When Sc3Ru3BP2 (P-62m) is calculated with r²SCAN, the enthalpy of formation is -1.16 eV/atom.